## α-cristobalite SiO$_{2}$(101) surface with 4.9 single silanol groups per nm², surface O atom (bonded to Si, and to Hf of the adsorbate; 0.4 Å below the adsorbate-free surface's top heavy atom) beside the adsorbed product of the step Hf-O-H* + SiCl4 → Hf-O-SiCl3* + HCl (earlier: HfCl4 binds at O-H and loses Cl as HCl, then H2O replaces the grafted group's Cl with OH, releasing HCl (three times)), adsorbed at a surface density of 0.61 × 10¹⁴ per cm²
r2SCAN ΔSCF on r2SCAN+rVV10 geometries results
remark: its lab check passed, but had no case like this; the product may have lower forms
O 1s binding energy (referenced to the vacuum level of the adsorbate-free surface, calibrated to one measured line): 537.25 eV
XPS chemical shift of O 1s from the substrate component: -0.72 eV
initial-state part of BE(O 1s) − BE(substrate O 1s): -0.14 eV
final-state component of the O 1s CLS (referenced to the substrate line): -0.58 eV

## aminated monoclinic HfO$_{2}$(001) slab with 3.8 NH$_{2}$ and 3.8 OH per nm², both in bridge sites, O atom (in C2H3O2; bonded to C, and to 2 Hf of the surface) of reacted acetic acid (split into C2H3O2 (on Hf) and H (on N)), adsorbed at a surface density of 0.95 × 10¹⁴ per cm²
HSE06 ΔSCF on r2SCAN+rVV10 geometries results
remark: its lab check passed, but had no case like this; the surface is metastable, as it has a lower form; other products may be lower
O 1s binding energy (referenced to the vacuum level of the adsorbate-free surface, calibrated to one measured line): 536.42 eV
XPS chemical shift of O 1s from the substrate component: 1.72 eV

## amorphous Al$_{2}$O$_{3}$ surface with F at an areal density of 7.2 atoms/nm², surface O atom (bonded to Al, and to Ti of the adsorbate; 0.4 Å above the adsorbate-free surface's top heavy atom) beside intact adsorbed TiCl4, adsorbed at a surface density of 0.90 × 10¹⁴ per cm²
PBEsol ΔSCF on r2SCAN+rVV10 geometries results
remark: its lab check passed, but had no case like this; one small patch, and a learned potential made the glass; the surface is metastable, as it has a lower form; partly dissociated, with a bond stretched by over 18%; a bond of the surface opens
O 1s binding energy (referenced to the vacuum level of the adsorbate-free surface, calibrated to one measured line): 537.28 eV
XPS chemical shift of O 1s from the substrate component: -0.46 eV